Computed values

With r2SCAN on HSE06 geometries, we obtain for the Ti(Zr)–Ca(Zr) center in monoclinic ZrO2 (P21/c) (charge -1, spin 1/2, about C1 symmetry, nucleus: Zr with 7 O at 1.99 to 2.35 Å, 2.19 Å from the atom with the most spin) (remark: this charge is never the stable one) a ⁹¹Zr nuclear quadrupole coupling constant (NQCC) of -39.1 MHz and a net spin within the atom's Voronoi cell of -0.015 electrons.